First-principles data

Hf₃S₂Se₃Te (space group P3m1) | PBE+D3(BJ) (remark: doubtful) | density of states within about 0.4 eV of the Fermi energy 0.147 states/eV per atom
Sn₃CuO₄ (space group P4mm), aluminum-on-copper substitution (Al_{Cu}), 1 out of 4 | rVV10 | density of states within about 0.4 eV of the Fermi energy 0.150 states/eV per atom
Zr₂AlC MAX phase, nitrogen-on-carbon substitution (N_{C}), 1 out of 8 | DFT (PBEsol) | density of states within about 0.4 eV of the Fermi energy 0.391 states/eV per atom
Si₂CGe (space group P3m1) | LAK | density of states within about 0.4 eV of the Fermi energy 0.098 states/eV per atom
full-Heusler CrCo₂Al, molybdenum-on-chromium substitution (Mo_{Cr}), 1 out of 8 | DFT (PBEsol) | density of states within about 0.4 eV of the Fermi energy 0.839 states/eV per atom | DOS spin polarization near E_F 81.94 % | net spin magnetic moment per cell 24 μ_B | maximum atom-resolved spin moment 1.741 μ_B
Ge2PbC3 (space group P3m1), P substituting for Pb, 1 in 4 | DFT (PBEsol) | density of states within about 0.4 eV of the Fermi energy 0.204 states/eV per atom
pyrite-type PtSb2 (space group Pa-3), Ga substituting for Pt, 1 in 8 | DFT (PBEsol) | density of states within about 0.4 eV of the Fermi energy 0.302 states/eV per atom
ordered Hf₀.₂Zr₀.₈N (space group C2/m), oxygen-on-nitrogen substitution (O_{N}) (site 2 of 3), 1 out of 15 | MS2 | density of states within about 0.4 eV of the Fermi energy 0.312 states/eV per atom